Simulation summary

| Crystal | Case | Method | Remark | Result |
|---|---|---|---|---|
| adsorbate-free rutile-type SnO2(110) | ordered monolayer of the phosphonic acid C11H23O3P (R-PO(OH)2 → RPO3H* + H*, R = undec-10-enyl, H* on a surface anion), molecules packed at 2.33 per nm², 1 to a cell | optB88-vdW on rev-vdW-DF2 geometries | not checked against measurements; sensitive to the slab's thickness; protons moved, so the layer isn't quite the equation's product | per-molecule reaction energy ΔE_r (from the uncoated surface and gaseous reactant, ΔE_r < 0 favorable) -4.87 eV |
| pristine Ir(111) | ordered monolayer of the carboxylic acid C13H26O2 (R-COOH → RCOO* + ½ H2, R = dodecyl), molecules packed at 3.93 per nm², 1 to a cell | r2SCAN+rVV10 on rev-vdW-DF2 geometries | not checked against measurements; a thicker slab probably binds a little more strongly | per-molecule reaction energy ΔE_r (from the uncoated surface and gaseous reactant, ΔE_r < 0 favorable) -1.89 eV |
| clean NiAl(110) | ordered monolayer of the amine C10H6F17N (R-NH2 → RNH2*, R = 1H,1H,2H,2H-perfluorodecyl), molecules packed at 2.89 per nm², 1 to a cell | BEEF-vdW on rev-vdW-DF2 geometries | not checked against measurements | per-molecule reaction energy ΔE_r (from the uncoated surface and gaseous reactant, ΔE_r < 0 favorable) -1.45 eV; work function of the bare surface 4.91 eV |
| adsorbate-free rutile-type GeO2(110) | ordered monolayer of the thiol C6H6S (R-SH → RS* + H*, R = phenyl, H* on a surface anion), molecules packed at 3.74 per nm², 2 to a cell | r2SCAN+rVV10 on rev-vdW-DF2 geometries | not checked against measurements; sensitive to the slab's thickness | per-molecule reaction energy ΔE_r (from the uncoated surface and gaseous reactant, ΔE_r < 0 favorable) -1.51 eV |
| pristine W(110) | ordered monolayer of the carboxylic acid C8H8O2 (R-COOH → RCOO* + ½ H2, R = benzyl), molecules packed at 4.04 per nm², 2 to a cell | BEEF-vdW on rev-vdW-DF2 geometries | not checked against measurements | per-molecule reaction energy ΔE_r (from the uncoated surface and gaseous reactant, ΔE_r < 0 favorable) -2.01 eV; work function of the bare surface 5.05 eV |
| pristine Rh(111) | ordered monolayer of the amine C12H27N (R-NH2 → RNH2*, R = dodecyl), molecules packed at 5.36 per nm², 1 to a cell | rev-vdW-DF2 | not checked against measurements | per-molecule reaction energy ΔE_r (from the uncoated surface and gaseous reactant, ΔE_r < 0 favorable) -1.85 eV; monolayer formation energy per unit area from the uncoated surface and the gas (negative if favourable) -9.9 eV/nm²; work function of the bare surface 5.46 eV |
| pristine Au(111) | ordered monolayer of C6H6O (R-OH → RO* + ½ H2, R = phenyl), molecules packed at 3.43 per nm², 1 to a cell | rev-vdW-DF2 | not checked against measurements; without the herringbone reconstruction | per-molecule reaction energy ΔE_r (from the uncoated surface and gaseous reactant, ΔE_r < 0 favorable) 0.41 eV; monolayer formation energy per unit area from the uncoated surface and the gas (negative if favourable) 1.4 eV/nm²; work function of the bare surface 5.47 eV |
| bare rutile TiO2(110) | ordered monolayer of the sulfonic acid C10H5F17O3S (R-SO3H → RSO3* + H*, R = 1H,1H,2H,2H-perfluorodecyl, H* on a surface anion), 2.61 molecules per nm², 1 per cell | rev-vdW-DF2 | not checked against measurements; sensitive to the slab's thickness | per-molecule reaction energy ΔE_r (from the uncoated surface and gaseous reactant, ΔE_r < 0 favorable) -2.83 eV; monolayer formation energy per unit area from the uncoated surface and the gas (negative if favourable) -7.4 eV/nm² |
| pristine Ru(10-10) | ordered monolayer of the amine C6H7N (R-NH2 → RNH2*, R = phenyl), molecules packed at 3.49 per nm², 2 to a cell | BEEF-vdW on rev-vdW-DF2 geometries | not checked against measurements; a ring has leant over, and binds through its carbons | per-molecule reaction energy ΔE_r (from the uncoated surface and gaseous reactant, ΔE_r < 0 favorable) -0.89 eV |
| pristine Ni(111) | ordered monolayer of the phosphonic acid C12H27O3P (R-PO(OH)2 → RPO3H* + ½ H2, R = dodecyl), molecules packed at 3.21 per nm², 1 to a cell | optB88-vdW on rev-vdW-DF2 geometries | not checked against measurements | per-molecule reaction energy ΔE_r (from the uncoated surface and gaseous reactant, ΔE_r < 0 favorable) -2.89 eV |
| pristine Al(111) | ordered monolayer of the carboxylic acid C12H22O2 (R-COOH → RCOO* + ½ H2, R = undec-10-enyl), molecules packed at 4.15 per nm², 2 to a cell | r2SCAN+rVV10 on rev-vdW-DF2 geometries | not checked against measurements; a thicker slab binds a little more weakly | per-molecule reaction energy ΔE_r (from the uncoated surface and gaseous reactant, ΔE_r < 0 favorable) -2.61 eV |
| bare Ta(110) | ordered monolayer of the alcohol C10H5F17O (R-OH → RO* + ½ H2, R = 1H,1H,2H,2H-perfluorodecyl), 3.72 molecules per nm², 2 per cell | rev-vdW-DF2 | not checked against measurements | per-molecule reaction energy ΔE_r (from the uncoated surface and gaseous reactant, ΔE_r < 0 favorable) -2.80 eV; monolayer formation energy per unit area from the uncoated surface and the gas (negative if favourable) -10.4 eV/nm²; work function of the bare surface 5.06 eV |
| pristine Ag(111) | ordered monolayer of the sulfonic acid C4H10O3S (R-SO3H → RSO3* + ½ H2, R = butyl), molecules packed at 4.63 per nm², 1 to a cell | r2SCAN+rVV10 on rev-vdW-DF2 geometries | not checked against measurements | per-molecule reaction energy ΔE_r (from the uncoated surface and gaseous reactant, ΔE_r < 0 favorable) -1.39 eV; work function of the bare surface 4.53 eV |
| clean RuAl(110) | ordered monolayer of C6H6O (R-OH → RO* + ½ H2, R = phenyl), molecules packed at 3.99 per nm², 2 to a cell | r2SCAN+rVV10 on rev-vdW-DF2 geometries | not checked against measurements; r2SCAN+rVV10's magnetism here may be an artefact | per-molecule reaction energy ΔE_r (from the uncoated surface and gaseous reactant, ΔE_r < 0 favorable) -1.46 eV; work function of the bare surface 4.82 eV |